## bcc Mo Σ3 (112)[1-10] symmetric tilt grain boundary containing Pt solute, most stable site, one solute atom per 0.73 nm²
r²SCAN results
nearest Mo neighbor distance of the Pt solute: 2.70 Å
QTAIM charge of the Pt solute: -1.35 e
Voronoi cell volume of the Pt solute: 16.1 Å^3